When In$_{8}$Bi$_{4}$SeS$_{3}$ (C222) is calculated with r2SCAN (remark: doubtful: the cell and its end members may not have kept one structure), the energy of mixing from In2BiSe and In2BiS in the I41/amd structure is 1.478 meV/atom.